Computed values

Q: What does r²SCAN give for mercury substituting for indium (site 4 of 7) in monoclinic In₇GaAs₆Sb₂ (space group Pm, #6) (x_Hg = 7.14%)?
A: The lattice parameter a is 10.70 Å, the b is 4.311 Å, the c-axis length is 10.73 Å, the average distance from the dopant site to its 4 nearest neighbors is 2.656 Å and the relative change in volume per atom is -0.331 %.

Task: estimate the r²SCAN result for indium substituting for palladium in delta-Pd₂Al₃ (space group P3̄m1, #164) (1/18 substitution).
Answer: lattice parameter a 4.248 Å, c-axis length 5.169 Å, average distance from the dopant site to its 11 nearest neighbors 2.824 Å and relative change in volume per atom 1.601 %

Q: What does BEEF-vdW give for sodium substituting for strontium in tetragonal SrLa₂Ag (space group P4mm, #99) (1/8 substitution) (remark: doubtful: it includes the strain energy of another functional's geometry)?
A: The energy of substitution is 0.4 eV.

Task: estimate the PBEsol result for germanium substituting for arsenic (next to 1 As, 2 Co and 1 Fe) in monoclinic FeCoAs₄ (space group P2/m, #10) (1/16 substitution) (remark: doubtful: the average over energy may be far from the value at the Fermi level itself, and can even change the other way).
Answer: N(E) within ~0.4 eV of EF 0.385 states/eV per atom

Q: What does PBEsol give for the (101̄1) surface plane of rhombohedral FeRh₄Si₂ (space group R3̄m, #166) (10.4 Å thick film)?
A: The N(E) within ~0.2 eV of EF is 0.628 states/eV per atom, the spin polarization near EF is -12.75 % and the largest local magnetic moment (spin contribution) is 3.072 Bohr magnetons.

Q: What does r²SCAN+SOC give for gallium substituting for tin in tetragonal AgSn₂ (space group I4/mmm, #139) (1/18 substitution)?
A: The N(E) within ~0.4 eV of EF is 0.368 states/eV per atom.

Q: What does sX-LDA give for the (100) surface of Cs2AuBr7 (space group I4/mmm) (15.9 Å film)?
A: The calculated energy gap is 1.7 eV.

Task: estimate the PET-OMat-S (machine-learned potential) result for a neutral tin monovacancy (site 2 of 3) in monoclinic Mg₄Pd₂Sn₅ (space group P2/m, #10) (vs. pure elements, 33 atoms/cell).
Answer: ΔEf 0.8 eV

Task: estimate the LDA result for the (112̄0) surface plane of rhombohedral Au₂AgZn (space group R3̄m, #166) (7.2 Å thick film) (remark: doubtful).
Answer: N(E) within ~0.2 eV of EF 0.318 states/eV per atom

Q: What does HSE06 give for the (110) surface of Fe3Pd5 (space group P4/mmm) (5.7 Å film)?
A: The N(E) within ~0.2 eV of EF is 0.318 states/eV per atom and the largest local magnetic moment (spin contribution) is 3.566 Bohr magnetons.

Task: estimate the r²SCAN result for chlorine substituting for oxygen (site 1 of 4) in monoclinic Ag₂ZnSiO₄ (space group Pc, #7) (1/16 substitution).
Answer: lattice parameter a 5.564 Å, b 5.531 Å, c-axis length 8.852 Å, average distance from the impurity site to its closest neighbour 2.203 Å and relative change in volume per atom 4.425 %

Q: What does SevenNet-l3i5 (machine-learned potential) give for tetragonal Tl₄NiPtBr₈ (space group I4/mmm, #139)?
A: The S-wave velocity of the polycrystalline material is 1.024 km/s and the Debye temperature derived from elastic moduli is 102.5 K.